Simulation summary

At the HSE06 level, CaSc2Se4 (Cmcm, no. 63) shows a calculated smallest direct band-gap energy Eg,dir of 1.86 eV and a calculated Eg^SOC of 1.24 eV.
According to r2SCAN+rVV10, C15H12N2O2 (P21, no. 4) has a calculated band gap Eg of 2.89 eV.